DFT results

Q: What does DFT-PBEsol give for the neutral point defect V_Co in a sheet of CoTeMoO6 (36-atom supercell) (remark: not the ground state; doubtful)?
A: The work function φ is 7.1 eV.

Q: What does hybrid DFT (HSE06) give for the point defect Ge_As in InAl2P2As (P6_3mc) (site fraction 1/8) (remark: doubtful)?
A: The calculated widest gap in the density of states around EF is 0.863 eV, the net spin magnetisation per cell is 0.000 μB and the largest single-site spin moment (m_max) is 0.000 μB.

Task: estimate the MVS result for the (110) face of RuRhAl2 (Fm-3m) (4.2-Å-thick slab) (remark: doubtful).
Answer: D(E) averaged from about 0.2 eV below to about 0.2 eV above EF 0.919 states/eV per atom

Task: estimate the DFT (LDA) result for Cl substituting for Se in Sc2CuSe4 (I41/amd) (1 in 16).
Answer: D(E) averaged from about 0.4 eV below to about 0.4 eV above EF 0.434 states/eV per atom